DFT-PBEsol predicts that TiTa5NiPt in Pmm2 has a formation enthalpy of -0.3 eV atom⁻¹.
DFT (LDA) gives ZrCdAl2 in P4/mmm (on the lattice of ZrGaAl2) a D(E) averaged from about 0.2 eV below to about 0.2 eV above EF of 0.245 states/eV per atom and a ⟨vF⟩ of 8.162 10⁵ m/s.
DFT (LDA) gives monoclinic Sb2InSe4Cl in C2/m a theoretical smallest direct gap of 1.100 eV.
DFT-r2SCAN gives rhombohedral AsNi2GaO6 in R3 a formation enthalpy of -1.4 eV atom⁻¹.
DFT-PBEsol predicts that MgPt6Ga in P4/mmm (remark: without LO-TO splitting) has a highest optical phonon frequency at Γ of 294 1/cm.
DFT-r2SCAN gives tetragonal Gd2CrO6 in I-42m (lattice parameters set to Gd2MoO6 values) a magnetization M of 1.6 μB/atom.
PET-OMat-S (machine-learned potential) predicts that hexagonal NiWSb2 in P6_3/mmc has a lowest zone-center optical phonon frequency (negative if imaginary) of 66.43 1/cm.
DFT-HSE06 predicts that rhombohedral TaPtNi2Al4 in R3m has a theoretical band gap of 0.0 eV.
DFT (LDA) predicts that orthorhombic Pt2Al in Pnma has a D(E) averaged from about 0.4 eV below to about 0.4 eV above EF of 0.369 states/eV per atom.
GLLB-SC predicts that orthorhombic In5AlP5Sb in Pmm2 has a CBM effective mass of 0.08 m0.
SevenNet-l3i5 (machine-learned potential) predicts that hexagonal Sc3SnP2 in P6_3/mmc has an incompressibility of 80 GPa.
PBEsol+SOC predicts that cubic Ba2RuFeSe6 in Fm-3m has a D(E) averaged from about 0.2 eV below to about 0.2 eV above EF of 1.079 states/eV per atom, a maximum site-projected spin moment of 2.819 μB and a maximum absolute local orbital moment of 0.075 μB.